DFT results

Compound	Symmetry	System	Theory	Remark	Result
C38H22	P21/c	at a pressure of 0.5 GPa	r2SCAN+D3(BJ)	doubtful: two programs disagree under rVV10	relative volume variation -4.043 %
Cr4AgHgSe8	F-43m	-	PBEsol+DMFT	-	largest screened d-shell local moment in the paramagnetic phase 3.244 μB; highest instantaneous on-site magnetic moment of the d electrons 3.461 μB
Sr4Ir4Ga2PbGe	I4mm	-	r²SCAN	-	cell volume per atom 24 Å3/atom
Cs2NaP	P63/mmc	-	HSE	doubtful: it relaxed to a cell whose proportions differ from the given one's by over 8%	calculated minimum direct energy gap 0.676 eV; hole conductivity effective mass (directional harmonic mean) 2.901 m₀
TiSnPtS6	Cm	-	r2SCAN+rVV10	doubtful	electron effective mass m* 1.45 m₀
Ti2Pd2GaSb	Ama2	-	r²SCAN	doubtful	electron effective mass m* 1.13 m₀
Ti2SSeTe2	R3m	-	r2SCAN+D3(BJ)	-	calculated minimum direct energy gap 0.789 eV
Sc4CoAu2Ga	R-3m	-	HSE	-	formation enthalpy -0.6 eV per atom
CaMnIrGe2	I-4m2	-	LDA	without LO-TO splitting	maximum zone-center phonon frequency (no LO-TO splitting) 271 cm⁻¹
Pd3Au3In2	Pmmm	-1% strain applied along the [001] axis	GGA-PBEsol	-	ΔE vs. the undeformed cell 0.354 meV atom⁻¹; stress along the uniaxial loading direction (positive for tension) -0.651 GPa
C10H6B2F4N4	C2/m	at a pressure of 6 GPa	evGW0@r2SCAN	-	calculated minimum direct energy gap 6.519 eV
CaZnAsI	R-3m	+3.6% [1-100]/[0001] shear strain	r2SCAN+D4	-	electron effective mass m* 0.15 m₀